DFT results

formula & space group & system & functional & remark & result \\
\hline
am-InGaZnO4 & - & O atom (neighbours Ga at 1.89 Å (which has 4 O), Zn at 1.99 Å (4 O), Zn at 2.12 Å (4 O), In at 2.25 Å (4 O); 5.79 Å from the defect) at an O vacancy holding one H (charge 0; as H on metal; the missing O was bonded to 2 In and 1 Ga; nearest metals Ga at 2.1 Å, Ga at 2.3 Å, In at 2.5 Å, In at 2.7 Å and In at 3.4 Å) & HSE06 on r2SCAN geometries & a learned potential made the glass; it may ionize in a larger cell; this form is never the stable one in HSE06 & integrated s spin density within the atom's PAW sphere 0.018 electrons; p component of the local spin magnetization in the PAW sphere 0.056 electrons \\
cubic Sc2O3 & Ia-3 & interstitial H, in the lowest form on its migration path & HSE & not checked against measurements & lowest principal value of the defect elastic dipole, q = +1, Fermi energy at the valence-band maximum (expansion positive) 0.9 eV; middle of the three eigenvalues of the elastic dipole P, charge state q = +1, Fermi level pinned at the VBM, P > 0 for expansion 2.7 eV; P_max(q = +1, E_F = E_VBM), largest eigenvalue of the elastic dipole tensor (positive = expansion) 5.0 eV \\
dissociative ionization of gaseous ScBr2(NH2) by electron impact to give ScBr2 + NH2⁺ + 2 e⁻ & - & - & r2SCAN-D4//ωB97X-D3(BJ) & not checked against measurements & E_th (thermochemical, 0 K) 15.37 eV \\
subsurface interstitial C under the Ru(10-10) surface & - & 1.4 C atoms/nm², most stable site 2.15 to 4.3 Å deep & BEEF-vdW on rescaled rev-vdW-DF2 geometries & the same calculation in rev-vdW-DF2 missed its lab check on pure metals & energy change on absorbing C from CH4(g) and releasing 2 H2(g) (negative if energetically favourable) 2.77 eV; ΔE relative to on-surface C 1.19 eV \\
gaseous SnMeI2 & - & name: diiodo(methyl)tin & ωB97M-V//ωB97X-D3(BJ) & - & energy change of the cation on relaxation from the neutral geometry -0.82 eV; energy of the optimised anion relative to the vertically formed anion -0.76 eV \\
one H atom captured in an O vacancy in a-InGaZnO_x (In:Ga:Zn = 1:3:6) & - & Fermi level at the conduction band minimum, against ½O2 and ½H2 & HSE06 (relaxed in HSE06) & a learned potential made the glass; not checked against measurements; some of its traps are shallow in r2SCAN, and may ionise in a larger cell & standard deviation of the formation energy over sites, charge state -1 0.34 eV \\
rutile TiO2 with 4 Ti replaced by Sc and 4 by Sb in a supercell of 8 formula units & - & lowest arrangement found, stress-free, space group Cmmm, the ideal rutile cell's axes a ≤ b & GGA-PBEsol & the same calculation in PBEsol on the r2SCAN+rVV10 structure missed its lab check & aa component of the electronic dielectric tensor 4.43; ion-clamped dielectric constant along b 4.43; optical permittivity ε_∞ along c 4.97 \\
protonolysis reaction HfI4(g) + N2H4(g) → Hf(NH2NH)I3(g) + HI(g) & - & - & ωB97X-D3(BJ) & - & entropy change of the reaction at 298 K and 1 bar 0.7 J/(mol K); zero-point energy correction to the reaction enthalpy -13.2 kJ mol⁻¹ \\
a-In–Ga–Zn–O with cation ratio In:Ga:Zn = 5:1:6 & - & nearest metal to an H on metal at an O vacancy holding one H (charge +1) & r²SCAN & such values missed their lab check; a learned potential made the glass; some sites include a lasting rearrangement of the glass & absolute ⁶⁷Zn C_Q (mean of 4 sites where that metal is Zn) 16.9 MHz; smallest absolute ⁶⁷Zn NQCC (C_Q) of 4 sites with Zn in that position 12.5 MHz; largest absolute ⁶⁷Zn NQCC (C_Q) of 4 sites with Zn in that position 20.4 MHz; 1σ spread in the magnitude of C_Q(⁶⁷Zn) across 4 Zn sites 3.3 MHz \\
bare Cu(111) & - & reaction MoCl3* → MoCl2* + Cl* (further dissociation; following MoCl5 → MoCl4* + Cl* and then MoCl4* → MoCl3* + Cl*; the grafted Mo is bonded to four Cu of the surface), 0.88 nm² cell & RPBE//r2SCAN+rVV10 & not checked against measurements & forward activation energy 0.38 eV \\
gaseous HfH(NMe2)3 & - & - & PBE0-D3(BJ) & - & dipole moment 2.06 D; energy of the highest-lying occupied molecular orbital -6.21 eV; calculated HOMO–LUMO gap 5.93 eV; vibrational zero-point energy 656.1 kJ mol⁻¹; standard molar entropy S°_m(298 K) 531 J/(mol K); harmonic wavenumber of the strongest infrared band 2972 cm^-1 \\
PtS2/PtS2 bilayer in AbC CbA registry with the top layer rotated in plane by 180° & - & at +2% biaxial strain, sites lettered from the bottom, anions in capitals & r2SCAN+rVV10 & not checked against measurements & energy referenced to the AbC AcB stacking order 109.92 meV per unit cell; interlayer distance between facing atomic planes 3.741 Å \\
isolated neutral Na–Br atom pair & - & lowest electronic state found, classical scattering by the repulsive part of the potential, by centre-of-mass energy & scalar-relativistic r2SCAN & not checked against measurements & MTCS at 100 eV 3.09 Å²; MTCS at 300 eV 1.78 Å²; MTCS at 1000 eV 0.881 Å²; MTCS at 3000 eV 0.399 Å² \\
hydrogenated a-C containing 36 atom % H (C96H54 supercell) & - & one CO2 molecule, at one cell's lowest site, centred 2.05 Å from the nearest atom of the undisturbed glass, closest contact O to H 2.27 Å & r2SCAN+rVV10 & not checked against measurements; the glass is a bond-switching model; for the intact gas, which may also react with the glass & dissolution energy (referenced to the free gas, negative if favorable) 0.08 eV; vibrational zero-point contribution to the solution energy E_sol 0.04 eV \\
F2 adsorbed on hydroxylated monoclinic ZrO2(-111), with 4.5 bridging OH per nm² & - & coverage 0.75 per nm², reacted: split into 2 × F (on Zr), 1 F-F bond opened & RPBE-D3//r2SCAN+rVV10 & not checked against measurements & adsorption energy with surface reaction, referenced to the gas-phase molecule (exothermic negative) -3.76 eV \\
CCCC* + C2* formation from open-chain C6* on the Mo(321) slab & - & chain-C6: a chain of bare carbon atoms & optB88-vdW//rev-vdW-DF2 & the same calculation in rev-vdW-DF2 missed its lab check; further bonds break past the saddle & intrinsic activation energy of the surface step, from the adsorbed reactant 0.49 eV \\
the aqueous cleavage of the Si-O bond of Si(OSiH3)2(CH3)-OSiH3 (a cluster model of a low-k organosilicate) by water (helped by H2SO4) & - & 3 further explicit waters, etchant at 1 mol/L, its parts already together, associative path & LC-ωPBE-D3(BJ)/SMD//B3LYP-D4 & this method missed its lab check & Gibbs free energy barrier at 25 °C (largest rise from the reactants or any preceding minimum) 82.8 kJ mol⁻¹; log10 of the pseudo-first-order Eyring rate constant per bond in s⁻¹ at 25 °C and 1 mol/L preassociated etchant -1.7 \\
a-In–Ga–Zn–O with cation ratio In:Ga:Zn = 1:4:1 & - & O atom (bonded to 2 In and 2 Ga; 3.13 Å from the defect) at interstitial H (charge -1; as a hydroxyl; nearest metals Ga at 2.4 Å, Ga at 2.5 Å, Ga at 2.9 Å, In at 3.1 Å and Ga at 3.3 Å) & r²SCAN & not checked against measurements; a learned potential made the glass; metals trap two of the electrons, and in HSE06 such forms are almost never as stable as charge +1; without the cell's charged background, about 0.2 eV higher per unit of positive charge; with the core hole its sign may differ & initial-state O 1s binding energy relative to the average for oxygen in the defect-free film -0.22 eV; O 1s BE shift (initial state only, same atom, defective minus pristine) 0.03 eV \\
cubic RuAl & Pm-3m & Co_Ru at the (112) APB, with a shift of 1/2[11-1], after sliding sideways from the ideal structure & r²SCAN & not checked against measurements; the guest's magnetic state differs between sites; this method probably overstates the magnetism & segregation energy at the site closest to the fault plane (negative = bound) -0.173 eV \\
4H-SiC & - & silicon self-interstitial, in its lowest form at each charge & HSE & not checked against measurements & change in defect formation energy at +1.5% volumetric strain under hydrostatic deformation, charge state -2, Fermi level at the VBM -456 meV; change in defect formation energy at +2% biaxial strain in the (001) plane for charge state -2, with the Fermi level at the VBM -1405 meV; formation enthalpy change of the defect in charge state -2 with uniaxial loading along [100] to +1% strain, preferred orientation, Fermi energy at the valence-band edge -419 meV \\
perovskite SmAlO3 & - & stress-free, space group Pnma, pseudocubic axes a ≤ b ≤ c & DFT-LDA & not checked against measurements & average bond angle at anions shared by neighboring octahedra 158.5 deg; maximum deviation of the cell angles from 90° 0.1 deg \\
alpha-quartz SiO2 & - & carbon–copper complex (C_Si–Cu_i), charge +2, spin 1/2, about C1 symmetry, nucleus: O with 1 Si at 1.61 Å and 1 Cu at 1.80 Å, 1.8 Å from the atom with the most spin & HSE & the sign means little, as η is near 1 & eQV_zz/h at the ¹⁷O nucleus -4.51 MHz; quadrupolar asymmetry parameter η_Q 0.98 \\
orthorhombic TiSi & Pnma & silicon vacancy defect & PBEsol + defect scattering theory & not checked against measurements; only the initial slope, as a whole at.% may add far less & average residual resistivity per at.% over crystal directions, dilute limit 126 μΩ cm per at.% \\
the reaction CH3CHCH2* → CH2CHCH2* + H* on Ir(111) & - & - & RPBE//rev-vdW-DF2 & - & intrinsic activation energy of the surface step, from the adsorbed reactant 0.69 eV; E_TS relative to the gas-phase reactant 0.32 eV \\
InGaZnO4 (R3m) with Si on 6.25% of the Zn sites (7.7×10²⁰ cm⁻³) & - & crystal with Ga and Zn in separate layers, periodic array of neutral dopants, at the undoped r2SCAN lattice, site symmetry m, no spin-orbit coupling & r²SCAN & the same calculation in HSE06 missed its lab check & Fermi energy measured from the top of the valence band 3.143 eV; energy upshift ΔE of the fundamental absorption edge 1.421 eV; optical effective mass of the conduction electrons 0.500 m0; unscreened plasma frequency 2.06 eV \\
amorphous silicon oxycarbide with 9% C and no H (modelled as Si42C10O64) & - & one CO molecule, at one cell's lowest site, centred 3.41 Å from the nearest atom of the undisturbed glass, closest contact O to O 3.17 Å & rev-vdW-DF2 on r2SCAN+rVV10 geometries & not checked against measurements; the glass is a bond-switching model; for the intact gas, which may also react with the glass & dissolution energy (referenced to the free gas, negative if favorable) -0.34 eV \\
cyclo[CH(O)CHCHCHCHCH]* → C6H6* + O* on Rh(111) & - & - & RPBE//rev-vdW-DF2 & - & intrinsic activation energy of the surface step, from the adsorbed reactant 0.79 eV \\
C2H2 adsorbed on the Si-terminated Mo5Si3(110) surface & - & - & detailed balance with unit sticking on rev-vdW-DF2 & this method missed its lab check on binding energies & log10(k_des/s⁻¹) at 200 °C -10.9; log10(k_des/s⁻¹) at 300 °C -6.0; log10(k_des/s⁻¹) at 400 °C -2.6 \\
Si interstitial in a-Ta75Si25 & - & relaxed from the largest voids, mean over sites & r²SCAN & a learned potential made the glass & atoms-in-molecules (AIM) charge on Si in its relaxed site -0.99 e; QTAIM atomic volume of Si at the equilibrium position 15.4 Å^3; local moment on the Si atom at its resting site 0.0 μ_B; nearest-neighbor distance of Si in the relaxed structure 2.36 Å \\
a-In–Ga–Zn–O with cation ratio In:Ga:Zn = 3:1:1 & - & Ga atom (bonded to 5 O at 1.85 to 2.16 Å), defect-free, quenched sample 2 & HSE06 on r2SCAN geometries & such values missed their lab check; a learned potential made the glass & ⁷¹Ga NMR quadrupolar coupling parameter C_Q -16.9 MHz \\
(110) 180° domain wall in orthorhombic Pca21 HfO2 & - & with the tetragonal pattern reversed and the polar layers in register & r²SCAN & not checked against measurements & σ_DW 184.7 mJ/m²; energy barrier for collective wall migration by one step (O remains in its cation tetrahedron) 616.2 mJ/m²; polarisation change across the wall, with oxygen remaining in its cation tetrahedron 104.2 μC/cm² \\
Zr substituting for Al at the Σ9 (221)[1-10] symmetric tilt grain boundary in CsCl-type NiAl & - & most stable site, one solute atom per 0.74 nm² & r²SCAN & - & closest Zr-Ni separation at the solute atom 2.58 Å; closest Zr-Al separation at the solute atom 2.94 Å; atomic volume of the Zr solute (Voronoi) 14.7 Å^3 \\